Calculations on Ru2WNbTa2 (Cmmm) (at 20 GPa) with PBEsol (remark: without LO-TO splitting) yield a top optical phonon of 273 cm⁻¹.
Calculations on Pt3RhMo4 (Amm2) with PET-OMat-S (machine-learned potential) (remark: without LO-TO splitting) yield a top optical phonon of 236 cm⁻¹.
With HSE06, we obtain for InYAgNaI6 (R3) ((0001) biaxial strain, ε = +1%) (remark: without LO-TO splitting) a top optical phonon of 155 cm⁻¹.
With SevenNet-l3i5 (machine-learned potential), we obtain for MgPdSr (P-6m2) (remark: without LO-TO splitting) a top optical phonon of 212 cm⁻¹.
Calculations on GaZnTi6 (Pm-3) with PET-OMAD-S (machine-learned potential) (remark: without LO-TO splitting) yield a top optical phonon of 275 cm⁻¹.
Calculations on CoCaAgH6 (F-43m) with r2SCAN (remark: without LO-TO splitting) yield a top optical phonon of 1875 cm⁻¹.
Calculations on PdAg5 (R32) with PBEsol (remark: without LO-TO splitting) yield a top optical phonon of 186 cm⁻¹.
Calculations on Ti5In (P-62m) (-0.5% biaxial strain in the (0001) plane) with r2SCAN (remark: without LO-TO splitting) yield a top optical phonon of 262 cm⁻¹.
With HSE06, we obtain for AgRbF5 (C2/m) (remark: doubtful: it relaxed to a cell whose proportions differ from the given one's by over 8%; without LO-TO splitting) a top optical phonon of 620 cm⁻¹.
Calculations on Au5Pt (Cmmm) ((100) biaxial strain, ε = -2.4%) with HSE06 (remark: without LO-TO splitting) yield a top optical phonon of 161 cm⁻¹.
With SevenNet-l3i5 (machine-learned potential), we obtain for AlTlZnSeTe3 (P1) (remark: without LO-TO splitting) a top optical phonon of 329 cm⁻¹.
Calculations on LaHTe2 (P21/m) with SevenNet-0 (machine-learned potential) (remark: doubtful: it relaxed to a cell whose proportions differ from the given one's by over 8%; without LO-TO splitting) yield a top optical phonon of 1827 cm⁻¹.